Computed values

low-density amorphous structure of InGaZnO4 at 5.53 grams per cubic centimetre, O atom (bonded to 2 In, 1 Ga and 1 Zn; 3.20 Å from the defect) at an O vacancy (charge 0; the missing O was bonded to 1 In, 2 Ga and 1 Zn; nearest metals Zn at 1.5 Å, Ga at 1.7 Å, Ga at 2.3 Å, In at 2.4 Å and Ga at 3.7 Å)
functional: r²SCAN
remark: such values missed their lab check; a learned potential made the glass
¹⁷O NMR quadrupolar coupling parameter C_Q: 4.08 MHz
EFG tensor asymmetry: 0.79

amorphous In-Ga-Zn oxide (In:Ga:Zn = 1:1:2), O atom (bonded to 1 In and 3 Zn; 3.57 Å from the defect) at an O vacancy (charge 0; the missing O was bonded to 1 In, 1 Ga and 2 Zn; nearest metals Ga at 1.7 Å, Zn at 1.7 Å, In at 1.8 Å, Zn at 2.3 Å and In at 3.4 Å)
functional: r²SCAN
remark: such values missed their lab check; a learned potential made the glass
¹⁷O NMR quadrupolar coupling parameter C_Q: 1.60 MHz
EFG tensor asymmetry: 0.89

a-In–Ga–Zn–O with cation ratio In:Ga:Zn = 1:1:4, O atom (bonded to 1 In, 1 Ga and 1 Zn; 3.55 Å from the defect) at an O vacancy holding one H (charge +1; as H on metal; the missing O was bonded to 1 Ga and 2 Zn; nearest metals Zn at 1.9 Å, Ga at 1.9 Å, Zn at 2.3 Å, Zn at 3.5 Å and In at 3.6 Å)
functional: r²SCAN
remark: such values missed their lab check; a learned potential made the glass
¹⁷O NMR quadrupolar coupling parameter C_Q: 5.03 MHz
EFG tensor asymmetry: 0.46

a-In–Ga–Zn–O with cation ratio In:Ga:Zn = 2:1:2, O atom (bonded to 2 In and 1 Zn; 2.91 Å from the defect) at interstitial H (charge -1; as H on metal; nearest metals Zn at 1.7 Å, Zn at 1.7 Å, In at 2.7 Å, In at 3.2 Å and Zn at 3.4 Å)
functional: LAK on r2SCAN geometries
remark: such values missed their lab check; a learned potential made the glass; usually not the lowest form at this charge
¹⁷O NMR quadrupolar coupling parameter C_Q: -2.62 MHz

amorphous indium zinc oxide with an atomic In:Zn ratio of 1:2, O atom (bonded to 2 In and 2 Zn; 2.87 Å from the defect) at an O vacancy holding two H (charge 0; as two H on metals; the missing O was bonded to 4 In; nearest metals In at 2.3 Å, In at 2.6 Å, In at 2.6 Å, In at 2.8 Å and Zn at 3.0 Å)
functional: LAK on r2SCAN geometries
remark: such values missed their lab check; a learned potential made the glass; the sign means little, as η is near 1
¹⁷O NMR quadrupolar coupling parameter C_Q: -2.51 MHz

amorphous In-Ga-Zn oxide (In:Ga:Zn = 4:2:3), O atom (bonded to 2 In and 2 Zn; 2.21 Å from the defect) at interstitial H (charge -1; as a hydroxyl; nearest metals Zn at 2.3 Å, Zn at 2.5 Å, Zn at 2.7 Å, In at 2.7 Å and In at 2.8 Å)
functional: HSE06 on r2SCAN geometries
remark: such values missed their lab check; a learned potential made the glass; it may ionize in a larger cell; metals trap two of the electrons, and in HSE06 such forms are almost never as stable as charge +1
¹⁷O NMR quadrupolar coupling parameter C_Q: 3.28 MHz

amorphous gallium zinc oxide with an atomic Ga:Zn ratio of 5:1, O atom (bonded to 3 Ga at 1.82 to 2.22 Å), defect-free, quenched sample 1
functional: HSE06 on r2SCAN geometries
remark: such values missed their lab check; a learned potential made the glass
¹⁷O NMR quadrupolar coupling parameter C_Q: 5.45 MHz

a-In–Ga–Zn–O with cation ratio In:Ga:Zn = 1:3:2, O atom (bonded to 2 Ga and 1 Zn; 2.93 Å from the defect) at interstitial H (charge -1; as H on metal; nearest metals Ga at 1.6 Å, Ga at 2.5 Å, Zn at 2.8 Å, Zn at 2.9 Å and Zn at 3.4 Å)
functional: r²SCAN
remark: such values missed their lab check; a learned potential made the glass; usually not the lowest form at this charge; includes a lasting rearrangement of the glass
¹⁷O NMR quadrupolar coupling parameter C_Q: 6.06 MHz
EFG tensor asymmetry: 0.24

amorphous gallium zinc oxide with an atomic Ga:Zn ratio of 1:1, O atom (bonded to 2 Ga and 2 Zn; to 1 Ga and 2 Zn without the defect; 3.86 Å from the defect) at an O vacancy (charge +2; the missing O was bonded to 1 Ga and 3 Zn; nearest metals Ga at 2.1 Å, Zn at 2.2 Å, Zn at 2.2 Å, Zn at 2.2 Å and Ga at 3.0 Å)
functional: r²SCAN
remark: such values missed their lab check; a learned potential made the glass; includes a lasting rearrangement of the glass
¹⁷O NMR quadrupolar coupling parameter C_Q: -3.35 MHz
EFG tensor asymmetry: 0.14

amorphous gallium zinc oxide with an atomic Ga:Zn ratio of 2:1, O atom (bonded to 3 Ga at 1.85 to 1.96 Å), defect-free, quenched sample 2
functional: r2SCAN with semicore states
remark: such values missed their lab check; a learned potential made the glass
¹⁷O NMR quadrupolar coupling parameter C_Q: 4.85 MHz

amorphous In-Ga oxide (In:Ga = 1:1), O atom (bonded to 1 In and 2 Ga; 2.54 Å from the defect) at an O vacancy holding one H (charge +1; as H on metal; the missing O was bonded to 1 In and 2 Ga; nearest metals Ga at 1.7 Å, In at 2.2 Å, Ga at 2.8 Å, In at 3.4 Å and Ga at 3.6 Å)
functional: HSE06 on r2SCAN geometries
remark: such values missed their lab check; a learned potential made the glass; includes a lasting rearrangement of the glass
¹⁷O NMR quadrupolar coupling parameter C_Q: 6.46 MHz

amorphous indium zinc oxide with an atomic In:Zn ratio of 1:1, O atom (bonded to 3 In and 1 Zn; 3.68 Å from the defect) at interstitial H (charge -1; as a hydroxyl; nearest metals In at 2.6 Å, In at 2.6 Å, Zn at 2.7 Å, In at 2.7 Å and Zn at 2.7 Å)
functional: LAK on r2SCAN geometries
remark: such values missed their lab check; a learned potential made the glass; the structure isn't a minimum in HSE06; it may ionize in a larger cell; metals trap two of the electrons, and in HSE06 such forms are almost never as stable as charge +1; includes a lasting rearrangement of the glass
¹⁷O NMR quadrupolar coupling parameter C_Q: 2.31 MHz

amorphous In-Ga-Zn oxide (In:Ga:Zn = 3:1:2), O atom (bonded to 1 In, 1 Ga and 2 Zn; 2.37 Å from the defect) at an O vacancy (charge 0; the missing O was bonded to 3 In and 1 Zn; nearest metals Zn at 1.6 Å, In at 1.9 Å, In at 2.5 Å, In at 2.9 Å and In at 3.1 Å)
functional: r²SCAN
remark: such values missed their lab check; a learned potential made the glass; it may ionize in a larger cell
¹⁷O NMR quadrupolar coupling parameter C_Q: 2.61 MHz
EFG tensor asymmetry: 0.88

a-In–Ga–Zn–O with cation ratio In:Ga:Zn = 2:2:1, O atom (bonded to 1 In, 1 Ga and 1 Zn at 1.84 to 2.05 Å) (the lower in coupling of 2 such), defect-free, quenched sample 6
functional: r2SCAN with semicore states
remark: such values missed their lab check; a learned potential made the glass
¹⁷O NMR quadrupolar coupling parameter C_Q: 5.27 MHz

amorphous In-Ga-Zn oxide (In:Ga:Zn = 1:3:6), O atom (bonded to 1 In, 1 Ga and 1 Zn at 1.85 to 2.30 Å), defect-free, quenched sample 4
functional: r2SCAN with semicore states
remark: such values missed their lab check; a learned potential made the glass
¹⁷O NMR quadrupolar coupling parameter C_Q: 4.18 MHz

a-In–Ga–Zn–O with cation ratio In:Ga:Zn = 10:1:1, O atom (bonded to 3 In and 1 Ga; 2.35 Å from the defect) at an O vacancy (charge 0; the missing O was bonded to 2 In and 1 Ga; nearest metals In at 1.7 Å, In at 1.8 Å, Ga at 2.2 Å, In at 3.6 Å and Zn at 3.8 Å)
functional: LAK on r2SCAN geometries
remark: such values missed their lab check; a learned potential made the glass; it may ionize in a larger cell
¹⁷O NMR quadrupolar coupling parameter C_Q: 2.62 MHz

amorphous gallium zinc oxide with an atomic Ga:Zn ratio of 1:5, O atom (neighbours Ga at 1.79 Å (which has 4 O), Zn at 1.92 Å (3 O), Zn at 1.93 Å (4 O); 2.71 Å from the defect) at an O vacancy (charge 0; the missing O was bonded to 1 Ga and 2 Zn; nearest metals Ga at 1.6 Å, Zn at 1.6 Å, Zn at 1.7 Å, Zn at 3.2 Å and Ga at 3.3 Å)
functional: r²SCAN
remark: such values missed their lab check; a learned potential made the glass
¹⁷O NMR quadrupolar coupling parameter C_Q: 3.89 MHz
EFG tensor asymmetry: 0.67

a-In–Ga–Zn–O with cation ratio In:Ga:Zn = 4:1:1, O atom (bonded to 2 In, 1 Ga and 1 Zn; 3.93 Å from the defect) at an O vacancy holding two H (charge 0; as two H on metals; the missing O was bonded to 3 In and 1 Zn; nearest metals In at 2.1 Å, In at 2.1 Å, In at 2.1 Å, In at 3.3 Å and In at 3.8 Å)
functional: r²SCAN
remark: such values missed their lab check; a learned potential made the glass; includes a lasting rearrangement of the glass
¹⁷O NMR quadrupolar coupling parameter C_Q: 2.25 MHz
EFG tensor asymmetry: 0.84

amorphous In-Ga-Zn oxide (In:Ga:Zn = 2:1:3), O atom (bonded to 3 In and 1 Ga; 3.97 Å from the defect) at an O vacancy holding one H (charge +1; as H on metal; the missing O was bonded to 2 In and 1 Zn; nearest metals Zn at 1.8 Å, In at 2.0 Å, In at 2.3 Å, In at 3.3 Å and Zn at 3.5 Å)
functional: LAK on r2SCAN geometries
remark: such values missed their lab check; a learned potential made the glass
¹⁷O NMR quadrupolar coupling parameter C_Q: 2.41 MHz

amorphous In-Ga-Zn oxide (In:Ga:Zn = 2:1:1), O atom (bonded to 2 In and 1 Ga; 2.85 Å from the defect) at an O vacancy holding one H (charge -1; as H on metal; the missing O was bonded to 3 In and 1 Ga; nearest metals In at 1.8 Å, In at 2.4 Å, Ga at 2.6 Å, In at 3.5 Å and In at 3.6 Å)
functional: LAK on r2SCAN geometries
remark: such values missed their lab check; a learned potential made the glass; it may ionize in a larger cell; metals trap two of the electrons, and in HSE06 such forms are almost never as stable as charge +1; includes a lasting rearrangement of the glass
¹⁷O NMR quadrupolar coupling parameter C_Q: 4.52 MHz

amorphous indium zinc oxide with an atomic In:Zn ratio of 2:1, O atom (bonded to 3 In at 2.01 to 2.37 Å), defect-free, quenched sample 1
functional: HSE06 on r2SCAN geometries
remark: such values missed their lab check; a learned potential made the glass
¹⁷O NMR quadrupolar coupling parameter C_Q: 5.34 MHz